| Crystal | Symmetry | Case | Method | Remark | Result |
|---|---|---|---|---|---|
| Ba3SrTa2O9 | P63/m | holes | r2SCAN+SOC | The holes are so heavy that they may hop rather than move in bands, which the calculation assumes | Seebeck coefficient at 600 K (doping 1e+18 per cm³) 834 μV/K; Seebeck coefficient at 600 K (doping 1e+19 per cm³) 635 μV/K; Seebeck coefficient at 600 K (doping 1e+20 per cm³) 436 μV/K; Seebeck coefficient at 600 K (doping 1e+21 per cm³) 235 μV/K |
| TlNa3O2 | Pnma | electrons as charge carriers | HSE06+SOC | - | Seebeck coefficient at 600 K (doping 1e+18 per cm³) -606 μV/K; Seebeck coefficient at 600 K (doping 1e+19 per cm³) -408 μV/K; Seebeck coefficient at 600 K (doping 1e+20 per cm³) -215 μV/K; Seebeck coefficient at 600 K (doping 1e+21 per cm³) -60 μV/K |
| Ca2P2S6 | P21/c | electrons as charge carriers | r2SCAN+SOC | - | Seebeck coefficient at 600 K (doping 1e+18 per cm³) -728 μV/K; Seebeck coefficient at 600 K (doping 1e+19 per cm³) -530 μV/K; Seebeck coefficient at 600 K (doping 1e+20 per cm³) -334 μV/K; Seebeck coefficient at 600 K (doping 1e+21 per cm³) -152 μV/K |
| hexagonal delafossite ScCuO2 | - | holes in the valence band | r2SCAN+SOC | - | Seebeck coefficient at 600 K (doping 1e+18 per cm³) 872 μV/K; Seebeck coefficient at 600 K (doping 1e+19 per cm³) 674 μV/K; Seebeck coefficient at 600 K (doping 1e+20 per cm³) 475 μV/K; Seebeck coefficient at 600 K (doping 1e+21 per cm³) 275 μV/K |
| Mg3TeO6 | R-3 | electrons as charge carriers | r2SCAN+SOC | - | Seebeck coefficient at 600 K (doping 1e+18 per cm³) -480 μV/K; Seebeck coefficient at 600 K (doping 1e+19 per cm³) -285 μV/K; Seebeck coefficient at 600 K (doping 1e+20 per cm³) -116 μV/K |
| B1 CsI | - | holes in the valence band | r2SCAN+SOC | - | Seebeck coefficient at 600 K (doping 1e+18 per cm³) 776 μV/K; Seebeck coefficient at 600 K (doping 1e+19 per cm³) 578 μV/K; Seebeck coefficient at 600 K (doping 1e+20 per cm³) 381 μV/K; Seebeck coefficient at 600 K (doping 1e+21 per cm³) 190 μV/K |
| In2BaAs2 | P2/m | holes in the valence band | HSE06+SOC | - | Seebeck coefficient at 600 K (doping 1e+18 per cm³) 495 μV/K; Seebeck coefficient at 600 K (doping 1e+19 per cm³) 301 μV/K; Seebeck coefficient at 600 K (doping 1e+20 per cm³) 127 μV/K; Seebeck coefficient at 600 K (doping 1e+21 per cm³) 46 μV/K |
| SrTiP2O8 | C2/c | holes in the valence band | r2SCAN+SOC | - | Seebeck coefficient at 600 K (doping 1e+18 per cm³) 816 μV/K; Seebeck coefficient at 600 K (doping 1e+19 per cm³) 617 μV/K; Seebeck coefficient at 600 K (doping 1e+20 per cm³) 419 μV/K; Seebeck coefficient at 600 K (doping 1e+21 per cm³) 220 μV/K |
| InTeS | P21/c | holes in the valence band | r2SCAN+SOC | The undoped crystal's own electrons and holes change the coefficient by 10 μV/K or more up to 10¹⁹ per cm³ at 300 K, up to 10²⁰ at 600 K and up to 10²⁰ at 900 K, and the second set's often at heavier doping and lower temperature too. Those values hang on the gap, and on giving electrons and holes the same relaxation time. r2SCAN usually makes a gap too narrow. HSE06 gives these bands a gap of 0.46 eV | Seebeck coefficient at 600 K (doping 1e+18 per cm³) 38 μV/K; Seebeck coefficient at 600 K (doping 1e+19 per cm³) 85 μV/K; Seebeck coefficient at 600 K (doping 1e+20 per cm³) 240 μV/K; Seebeck coefficient at 600 K (doping 1e+21 per cm³) 90 μV/K |
| VHfAgO5 | C2/c | holes in the valence band | r2SCAN+SOC | The holes are so heavy that they may hop rather than move in bands, which the calculation assumes | Seebeck coefficient at 600 K (doping 1e+18 per cm³) 804 μV/K; Seebeck coefficient at 600 K (doping 1e+19 per cm³) 605 μV/K; Seebeck coefficient at 600 K (doping 1e+20 per cm³) 406 μV/K; Seebeck coefficient at 600 K (doping 1e+21 per cm³) 205 μV/K |
| dolomite-type BaSnB2O6 | - | electrons as charge carriers | HSE06+SOC | - | Seebeck coefficient at 600 K (doping 1e+18 per cm³) -548 μV/K; Seebeck coefficient at 600 K (doping 1e+19 per cm³) -352 μV/K; Seebeck coefficient at 600 K (doping 1e+20 per cm³) -172 μV/K; Seebeck coefficient at 600 K (doping 1e+21 per cm³) -57 μV/K |
| Na2Cd3P4O14 | P-1 | holes in the valence band | r2SCAN+SOC | The holes are so heavy that they may hop rather than move in bands, which the calculation assumes | Seebeck coefficient at 600 K (doping 1e+18 per cm³) 786 μV/K; Seebeck coefficient at 600 K (doping 1e+19 per cm³) 588 μV/K; Seebeck coefficient at 600 K (doping 1e+20 per cm³) 390 μV/K; Seebeck coefficient at 600 K (doping 1e+21 per cm³) 194 μV/K |
| CsCa(N3)3·H2O | P-1 | holes in the valence band | r2SCAN+SOC | The holes are so heavy that they may hop rather than move in bands, which the calculation assumes | Seebeck coefficient at 600 K (doping 1e+18 per cm³) 782 μV/K; Seebeck coefficient at 600 K (doping 1e+19 per cm³) 583 μV/K; Seebeck coefficient at 600 K (doping 1e+20 per cm³) 386 μV/K; Seebeck coefficient at 600 K (doping 1e+21 per cm³) 192 μV/K |
| YSiTe3 | P-31m | holes in the valence band | HSE06+SOC | - | Seebeck coefficient at 600 K (doping 1e+18 per cm³) 598 μV/K; Seebeck coefficient at 600 K (doping 1e+19 per cm³) 401 μV/K; Seebeck coefficient at 600 K (doping 1e+20 per cm³) 214 μV/K; Seebeck coefficient at 600 K (doping 1e+21 per cm³) 80 μV/K |
| Ti3O3N2 | Cm | holes | HSE06+SOC | - | Seebeck coefficient at 600 K (doping 1e+18 per cm³) 748 μV/K; Seebeck coefficient at 600 K (doping 1e+19 per cm³) 550 μV/K; Seebeck coefficient at 600 K (doping 1e+20 per cm³) 356 μV/K; Seebeck coefficient at 600 K (doping 1e+21 per cm³) 184 μV/K |
| orthorhombic Ba2SiO4 | - | holes in the valence band | HSE06+SOC | - | Seebeck coefficient at 600 K (doping 1e+18 per cm³) 808 μV/K; Seebeck coefficient at 600 K (doping 1e+19 per cm³) 609 μV/K; Seebeck coefficient at 600 K (doping 1e+20 per cm³) 411 μV/K; Seebeck coefficient at 600 K (doping 1e+21 per cm³) 212 μV/K |